Calculations on SnCr<sub>4</sub>S<sub>8</sub> [F-43m] (spin arrangement: tetrahedral) with HSE yield a computed smallest valence-to-conduction band gap at the same k-point of 0.661 eV and a largest atomic spin magnetic moment of 2.908 μB. Calculations on Co2PdSe4 [P-1] (P-1 order) with GGA-PBEsol yield an average volume per atom of 16.9 Å³ per atom. With GGA-PBEsol, we obtain for UFeGa [P-62m] (+2.4% uniaxial strain along [0001]) a mean transverse normal strain of -0.958 %. With r2SCAN+rVV10, we obtain for IrBaSiO<sub>6</sub> [P312] a net spin moment of 0.33 Bohr magnetons per atom. With PET-OMat-S+D3(BJ) (machine-learned potential), we obtain for HgCaKSb [P-43m] (at the lattice parameters of KBaHgSb) a v<sub>L</sub> (polycrystal) of 2.445 km/s, an isotropic aggregate V<sub>S</sub> of 1.579 km/s and a θ<sub>D</sub> from the mean sound velocity of 157.3 K. Calculations on AlYCO [P6<sub>3</sub>mc] with r²SCAN yield an onset of the high-absorption region (α ≥ 10/μm) of 2.798 eV, a 589 nm reflectivity of 24.05 %, a 589 nm refractive index of 2.925, a 589 nm extinction coefficient of 0.000, a 193 nm refractive index of 2.194 and a 193 nm extinction coefficient of 1.049. Calculations on Zn<sub>7</sub>Hf<sub>6</sub> [R-3m] with r²SCAN yield a D(E) averaged from about 0.4 eV below to about 0.4 eV above E<sub>F</sub> of 0.784 states/eV per atom, a Voigt–Reuss–Hill shear modulus of 61.38 GPa, a Young's modulus E in the Hill approximation of 157.0 GPa, an elastic constant C<sub>11</sub> of 208.6 GPa, an elastic constant C<sub>12</sub> of 79.89 GPa and an elastic constant C<sub>13</sub> of 75.59 GPa. Calculations on Mo<sub>3</sub>V<sub>2</sub> [R-3m] with PBEsol+DMFT yield a largest persistent d-electron local moment in the paramagnet of 0.131 μB, a largest instantaneous d-shell moment m<sub>inst</sub> of 1.834 μB and a quasiparticle mass enhancement 1/Z of 1.174. Calculations on SnCa<sub>2</sub>Ba [Cmcm] (+1.6% biaxial strain in (001), no Poisson relaxation) with r²SCAN yield a D(E) averaged from about 0.2 eV below to about 0.2 eV above E<sub>F</sub> of 0.342 states/eV per atom, an elastic strain energy of 3.583 meV/atom and an avg. in-plane stress (+ = tension) of 0.866 GPa. Calculations on AuSmO<sub>3</sub> [Pm-3m] with PBEsol+SOC (remark: doubtful) yield a D(E) averaged from about 0.2 eV below to about 0.2 eV above E<sub>F</sub> of 1.793 states/eV per atom. Calculations on In<sub>4</sub>N<sub>2</sub>AsSb [Pmm2] with PET-OMAD-S (machine-learned potential) yield an E<sub>f</sub> of 0.16 eV per atom. Calculations on In<sub>2</sub>AlMnSr [P4/mmm] with PBEsol+SOC (remark: not the ground state; doubtful) yield a D(E) averaged from about 0.2 eV below to about 0.2 eV above E<sub>F</sub> of 0.351 states/eV per atom.